{"compound": "Zr3Mn2Al6", "space_group": "Pmmn", "method": "r2SCAN", "calculated band-gap energy [eV]": 0.0}